Computed values

Within MACE-MPA-0 (machine-learned potential), lead tin sulfide (PbSn4S5) [R-3m, No. 166] is found to have an E_f of -0.43 eV/atom. sodium magnesium cadmium arsenide (Na2MgCdAs2) [P-4m2, No. 115] was studied in r²SCAN, where its E_f equals -0.65 eV/atom. Within HSE, the Ba-Pd-Li-Ga compound BaPdLiGa [R3m, No. 160] is found to have a Debye temperature (elastic) of 177.2 K. Within r²SCAN, Ge3Si2C [P3m1, No. 156] is found to have a lowest q = 0 optical phonon frequency ν_opt (minus sign if imaginary) of 76.69 cm-1.